## Pd + Hf system (two neutral atoms in free space), lowest-energy electronic solution found, vs. two non-interacting atoms
scalar-relativistic PBE0 results
remark: not checked against measurements
interaction energy at a separation of 0.8 Å: 636.6 eV
interaction energy at a separation of 0.9 Å: 374.0 eV
interaction energy at a separation of 1 Å: 224.1 eV

## Ga + Zr system (two neutral atoms in free space), lowest-energy electronic solution found, vs. two non-interacting atoms
scalar-relativistic Hartree-Fock results
remark: not checked against measurements
interaction energy at a separation of 0.3 Å: 7961.9 eV
interaction energy at a separation of 0.35 Å: 5369.3 eV
interaction energy at a separation of 0.4 Å: 3730.2 eV
interaction energy at a separation of 0.45 Å: 2658.5 eV
interaction energy at a separation of 0.5 Å: 1958.1 eV
interaction energy at a separation of 0.6 Å: 1072.8 eV

## Ne + Mg system (two neutral atoms in free space), lowest-energy electronic solution found, vs. two non-interacting atoms
scalar-relativistic ωB97M-V results
remark: not checked against measurements
interaction energy at a separation of 1.4 Å: 5.073 eV
interaction energy at a separation of 1.5 Å: 3.411 eV
interaction energy at a separation of 1.6 Å: 2.383 eV
interaction energy at a separation of 1.8 Å: 1.299 eV
interaction energy at a separation of 2 Å: 0.785 eV
interaction energy at a separation of 2.2 Å: 0.493 eV

## In + Te system (two neutral atoms in free space), lowest-energy electronic solution found, vs. two non-interacting atoms
scalar-relativistic CCSD(T) results
remark: not checked against measurements
interaction energy at a separation of 0.9 Å: 467.9 eV
interaction energy at a separation of 1 Å: 296.4 eV
interaction energy at a separation of 1.1 Å: 188.0 eV
interaction energy at a separation of 1.2 Å: 120.2 eV
interaction energy at a separation of 1.3 Å: 77.79 eV
interaction energy at a separation of 1.4 Å: 50.73 eV

## Ni + Ru system (two neutral atoms in free space), lowest-energy electronic solution found, vs. two non-interacting atoms
scalar-relativistic Hartree-Fock results
remark: not checked against measurements
interaction energy at a separation of 0.7 Å: 553.0 eV
interaction energy at a separation of 0.8 Å: 314.9 eV
interaction energy at a separation of 0.9 Å: 187.6 eV
interaction energy at a separation of 1 Å: 115.3 eV
interaction energy at a separation of 1.1 Å: 72.54 eV
interaction energy at a separation of 1.2 Å: 46.79 eV

## Fe + Ge system (two neutral atoms in free space), lowest-energy electronic solution found, vs. two non-interacting atoms
scalar-relativistic r2SCAN results
remark: not checked against measurements
interaction energy at a separation of 2 Å: -2.147 eV

## Be + Ir system (two neutral atoms in free space), lowest-energy electronic solution found, vs. two non-interacting atoms
scalar-relativistic MP2 results
remark: not checked against measurements
interaction energy at a separation of 0.45 Å: 667.7 eV
interaction energy at a separation of 0.5 Å: 486.0 eV
interaction energy at a separation of 0.6 Å: 271.8 eV

## an isolated pair of neutral Mo and Ir atoms, lowest electronic state found, relative to the separate atoms
scalar-relativistic MP2 results
remark: not checked against measurements
interaction energy at a separation of 0.9 Å: 389.6 eV
interaction energy at a separation of 1 Å: 232.2 eV

## an isolated pair of neutral Zn and Ir atoms, lowest electronic state found, relative to the separate atoms
scalar-relativistic LDA results
remark: not checked against measurements; lacks spin-orbit coupling, which matters here
interaction energy at a separation of 1.6 Å: 8.083 eV
interaction energy at a separation of 1.8 Å: 1.316 eV
interaction energy at a separation of 2 Å: -1.192 eV
interaction energy at a separation of 2.2 Å: -1.628 eV

## Co + La system (two neutral atoms in free space), lowest-energy electronic solution found, vs. two non-interacting atoms
scalar-relativistic PBE0 results
remark: not checked against measurements
interaction energy at a separation of 0.3 Å: 9200.7 eV
interaction energy at a separation of 0.35 Å: 6165.4 eV
interaction energy at a separation of 0.4 Å: 4314.6 eV
interaction energy at a separation of 0.45 Å: 3036.8 eV
interaction energy at a separation of 0.5 Å: 2160.0 eV
interaction energy at a separation of 0.6 Å: 1171.2 eV

## an isolated pair of neutral V and Ni atoms, lowest electronic state found, relative to the separate atoms
scalar-relativistic Hartree-Fock results
remark: not checked against measurements
interaction energy at a separation of 0.2 Å: 11740.5 eV
interaction energy at a separation of 0.25 Å: 7118.7 eV
interaction energy at a separation of 0.3 Å: 4569.4 eV
interaction energy at a separation of 0.35 Å: 3098.6 eV
interaction energy at a separation of 0.4 Å: 2199.0 eV
interaction energy at a separation of 0.45 Å: 1580.5 eV

## an isolated pair of neutral F and Kr atoms, lowest electronic state found, relative to the separate atoms
scalar-relativistic CCSD(T) results
remark: not checked against measurements
interaction energy at a separation of 0.15 Å: 10737.1 eV
interaction energy at a separation of 0.2 Å: 6248.9 eV
interaction energy at a separation of 0.25 Å: 4001.3 eV
interaction energy at a separation of 0.3 Å: 2636.2 eV
interaction energy at a separation of 0.35 Å: 1794.0 eV
interaction energy at a separation of 0.4 Å: 1260.4 eV

## Y + Lu system (two neutral atoms in free space), lowest-energy electronic solution found, vs. two non-interacting atoms
scalar-relativistic Hartree-Fock results
remark: not checked against measurements
interaction energy at a separation of 2.4 Å: 1.040 eV
interaction energy at a separation of 2.6 Å: -0.031 eV

## Zn + Pt system (two neutral atoms in free space), lowest-energy electronic solution found, vs. two non-interacting atoms
scalar-relativistic r2SCAN results
remark: not checked against measurements
interaction energy at a separation of 0.35 Å: 8143.4 eV
interaction energy at a separation of 0.4 Å: 5540.4 eV
interaction energy at a separation of 0.45 Å: 3901.8 eV
interaction energy at a separation of 0.5 Å: 2804.9 eV
interaction energy at a separation of 0.6 Å: 1471.9 eV
interaction energy at a separation of 0.7 Å: 805.1 eV

## Ga + Ru system (two neutral atoms in free space), lowest-energy electronic solution found, vs. two non-interacting atoms
scalar-relativistic MP2 results
remark: not checked against measurements; less sure, as one determinant describes the pair poorly
interaction energy at a separation of 1.2 Å: 56.62 eV

## O + Ne system (two neutral atoms in free space), lowest-energy electronic solution found, vs. two non-interacting atoms
scalar-relativistic Hartree-Fock results
remark: not checked against measurements
interaction energy at a separation of 0.7 Å: 67.59 eV
interaction energy at a separation of 0.8 Å: 39.47 eV
interaction energy at a separation of 0.9 Å: 24.26 eV
interaction energy at a separation of 1 Å: 15.88 eV
interaction energy at a separation of 1.1 Å: 11.11 eV
interaction energy at a separation of 1.2 Å: 8.290 eV